| Compound | System | Method | Remark | Result |
|---|---|---|---|---|
| molybdenum vacancy near the interface of amorphous HfO2 on monolayer MoS2 | 3.1 Å from interface 2 on the monolayer MoS2 side, 6-fold S-coordinated site | HISS | one site in one model; one charge is only metastable; the carrier is trapped on other atoms nearby; not converged with the cell's size; the same calculation in HSE06 missed its lab check | energy separation from the monolayer MoS2 VBM up to the (-2/-3) transition level 2.18 eV |
| an O vacancy near the interface of amorphous SiO2 on monolayer MoS2 | 3.5 Å into the amorphous SiO2 from interface 2, at a site bonded to 2 Si | TASK | one site in one model; includes a wider rearrangement of the stack; not converged with the cell's size; the same calculation in HSE06 missed its lab check | energy separation from the monolayer MoS2 VBM up to the (+2/0) transition level 0.21 eV |
| an O vacancy near the interface of amorphous Al2O3 on monolayer MoS2 | 3.7 Å into the amorphous Al2O3 from interface 1, at a site bonded to 3 Al | r²SCAN+rVV10 | one site in one model; one charge is only metastable; not converged with the cell's size; the same calculation in HSE06 missed its lab check | energy separation from the monolayer MoS2 VBM up to the (+1/0) transition level 2.20 eV |